First-principles data

compound  system  functional  remark  result
amorphous Al2O3 surface with an OH density of 7.2 nm⁻²  reaction [C8H17S]* + MoCl5 → Cl* + [C8H17S]MoCl4 at a full inhibitor layer of 1-octanethiol (bound by OctSH + OH* → C8H17S* + H2O; 4.5 per nm²), less one molecule per cell,, 1.11 nm² supercell, gas pressure 10 Pa  transition-state theory on r2SCAN+rVV10  not checked against measurements; from a constrained structure, not a true saddle; in the adsorbed product the ligand only bridges to the surface; one patch of a glass that a learned potential made; the slab has a lower form; the true top may be higher; with estimated vibrations  decadic logarithm of the reverse reaction rate constant, k in s⁻¹, at 400 °C 6.6
amorphous mixed oxide of indium, gallium and zinc in the atomic proportions 1:1:2  O atom (bonded to 1 In, 1 Ga and 2 Zn; 2.76 Å from the defect) at interstitial H (charge +1; as a hydroxyl; nearest metals Ga at 2.3 Å, Zn at 2.4 Å, Zn at 2.5 Å, Zn at 2.6 Å and In at 3.1 Å)  LAK on r2SCAN geometries  such values missed their lab check; a learned potential made the glass  electric quadrupole coupling constant C_Q of the O-17 nucleus 2.26 MHz